Task: estimate the HSE06 result for Si4S7O in P1, #1 (remark: without LO-TO splitting).
Answer: top optical phonon 1011 cm⁻¹

Q: What does HSE06 give for Rh2Ta in Cmcm, #63 (remark: without LO-TO splitting)?
A: The top optical phonon is 242 cm⁻¹.

Task: estimate the PET-OMAD-S (machine-learned potential) result for Ag4SrBa3S6 in Cm, #8 (on the lattice of Ba3SrAg4Se6) (remark: without LO-TO splitting).
Answer: top optical phonon 232 cm⁻¹

Q: What does r2SCAN give for Ge4S2SeTe in Cm (remark: doubtful: it relaxed to a cell whose proportions differ from the given one's by over 8%; without LO-TO splitting)?
A: The top optical phonon is 274 cm⁻¹.